DFT results

Compound; System; Method; Remark; Minimum bond distance r_min(Zr–O) [Å]; Length of the longest zirconium–oxygen bond [Å]; Zr–N bond length to the adsorbate [Å]
OH-terminated m-ZrO2(-111) (4.5 bridging OH nm⁻²); "surface Zr atom (bonded to 6 O, and to N of the adsorbate; 1.3 Å below the adsorbate-free surface's top heavy atom) beside the adsorbed product of the step O-H* + O-Zr(NMe2)3* → (O)2Zr(NMe2)2* + HNMe2 (earlier: Zr(NMe2)4 binds at O-H and loses NMe2 as HNMe2), areal coverage of 0.75 per square nanometer"; r2SCAN+rVV10; the product may have lower forms; 2.10; 2.22; 2.39